Calculated properties

crystal & case & method & remark & initial-state zinc 1s core-electron binding energy minus its mean value in the film without defects [eV] & change in the atom's initial-state Zn 1s binding energy on introducing the defect [eV] \\
\hline
amorphous InGaZnO$_4$ generated with a cooling rate of 3 K/ps & Zn atom (neighbours O at 1.93, 1.95 and 2.03 Å; H at 1.65 Å; nearest metal Zn at 2.54 Å; 1.65 Å from the defect) at an O vacancy holding two H (charge 0; as two H on metals; the missing O was bonded to 1 In, 1 Ga and 1 Zn; nearest metals Zn at 2.1 Å, In at 2.1 Å, Zn at 2.7 Å, Ga at 3.0 Å and Ga at 3.1 Å) & r2SCAN & not checked against measurements; a learned potential made the glass; with the core hole its sign may differ & 0.39 & 0.11 \\